{"formula": "YNi3Al9", "sg": "R32", "xc": "r2SCAN", "plasma energy ħω_p [eV]": 3.4, "Fermi-surface rms of the electron group velocity [×10⁶ m/s]": 0.65, "density of states at the Fermi level for both spins [per eV per atom]": 0.16, "λ": 0.13, "transport electron-phonon coupling constant": 0.13, "energy below which phonons contribute 50% of the transport coupling constant λtr [meV]": 27}
{"formula": "Y2Au", "sg": "Pnma", "xc": "PBEsol + SOC", "plasma energy ħω_p [eV]": 2.2, "Fermi-surface rms of the electron group velocity [×10⁶ m/s]": 0.23, "density of states at the Fermi level for both spins [per eV per atom]": 0.94, "λ": 0.45, "transport electron-phonon coupling constant": 0.45, "energy below which phonons contribute 50% of the transport coupling constant λtr [meV]": 11}